Calculated properties

| Formula | Space group | System | Method | Remark | Result |
|---|---|---|---|---|---|
| Ho₆MnBi₂ | P6̄2m, no. 189 | - | r2SCAN+rVV10 | 4f levels left out | D(EF) with spin-orbit interaction 0.36 per eV per atom |
| CaSn2S3 | P21/m | 119Sn Mössbauer spectrum | r²SCAN | - | average isomer shift relative to CaSnO₃ or SnO₂ 3.62 mm/s |
| Pd₃Bi₂As | Cmc2₁, no. 36 | - | r²SCAN | - | ε2^inter(0.5 eV) 85; ε2^inter(0.75 eV) 71; ε2^inter(1 eV) 53; ε2^inter(1.25 eV) 45; ε2^inter(1.5 eV) 36; ε2^inter(2 eV) 25 |
| CaZn₃Ga | I4mm, no. 107 | - | r²SCAN | - | atomic volume 19 Å3/atom |
| Sc₂MoRu₅B₂ | P4/mbm, no. 127 | - | r²SCAN | - | unscreened free-electron (Drude) plasma energy 3.63 eV; minimum principal-axis bare plasma energy ħω_p,min 2.67 eV; lowest bulk plasmon energy 17.12 eV; solar absorptivity of the opaque material 43 %; visible transmittance T_vis at a film thickness of 10 nm 13 %; width of the photon-energy range with hyperbolic dispersion 0.00 eV |
| Ni₁₂Al₄C | P4/mmm, no. 123 | - | r²SCAN | - | nickel 3d density of states at the Fermi energy per eV per nickel atom 0.70; aluminum 3p density of states at the Fermi energy per eV per aluminum atom 0.16; carbon 2p density of states at the Fermi energy per eV per carbon atom 0.45 |
| NiPtPoO₆ | P4₂nm, no. 102 | - | r2SCAN+U | - | ΔEf -0.9 eV atom⁻¹ |
| Cs₂RbAgCl₄ | Cmcm, no. 63 | - | r2SCAN+rVV10 shifted to the HSE06 gap | - | refractive index in the long-wavelength limit 1.63; clamped-ion dielectric permittivity ε(∞) 2.66; index of refraction at 589 nm 1.65; long-wavelength birefringence 0.021; birefringence at 589 nm 0.025; Vd 40 |